Computed values

When tetragonal ZnV₂O₄ (space group I4₁/a) is calculated with PBEsol+U, the strongest infrared line is 456 cm-1, the strongest infrared line's intensity is 2149 km/mol, the total infrared intensity is 5068 km/mol and the highest polar longitudinal frequency is 669 cm-1.